Simulation summary

Li₂PbCd₂₁Se₂₄ in R3
functional: r²SCAN+rVV10
shear modulus: 13 GPa
Young's modulus: 36 GPa

Ti₂Ta₂O₉ in C2/c
functional: r²SCAN
shear modulus: 82 GPa
Young's modulus: 203 GPa

Ba3Y2Zr2Si16N28 in P3m1
functional: r²SCAN
shear modulus: 122 GPa
Young's modulus: 302 GPa

Cs₃Li₂AlAs₂Te in Cmme
functional: r²SCAN+rVV10
shear modulus: 14 GPa
Young's modulus: 34 GPa

Sc₃AgSb₂Te₂ in R3m
functional: r²SCAN
shear modulus: 21 GPa
Young's modulus: 56 GPa

LuSi in Pnma
functional: r²SCAN
shear modulus: 78 GPa
Young's modulus: 185 GPa

La6RhIr2 in C2/c
functional: r²SCAN
shear modulus: 15 GPa
Young's modulus: 38 GPa

RbV₃O₈ in P2₁/m
functional: r²SCAN
shear modulus: 17 GPa
Young's modulus: 43 GPa

InAlAs2 in Pna21
functional: r²SCAN
shear modulus: 36 GPa
Young's modulus: 91 GPa

bismuth(III) oxide in Fd3̄m
functional: r²SCAN
shear modulus: 19 GPa
Young's modulus: 47 GPa
measured: Bi2O3 (β (tetragonal)): Young's modulus = 90 GPa (490 nm film on fused quartz, (021) oriented, nanoindentation)

LiMg2AgAs2 in I-42d
functional: r²SCAN+rVV10
shear modulus: 35 GPa
Young's modulus: 88 GPa

ZnTa3S6 in P63/mcm
functional: GGA-PBEsol
shear modulus: 48 GPa
Young's modulus: 120 GPa

BiVO3 in R3c
functional: r²SCAN
shear modulus: 60 GPa
Young's modulus: 155 GPa

Rh5AgSn2 in I41/amd
functional: GGA-PBEsol
shear modulus: 74 GPa
Young's modulus: 200 GPa

Ta18As5Se4 in P4/nmm
functional: r²SCAN+rVV10
shear modulus: 77 GPa
Young's modulus: 183 GPa

Zr₃Pt₂N₂ in P6₃/mmc
functional: r²SCAN
shear modulus: 79 GPa
Young's modulus: 210 GPa